Simulation summary

Within MACE-MPA-0 (machine-learned potential), CuAu-ordered GaAlAs<sub>2</sub> [P-4m2, No. 115] is found to have an energy of mixing from AlAs and GaAs in the F-43m structure of -2.032 meV/atom.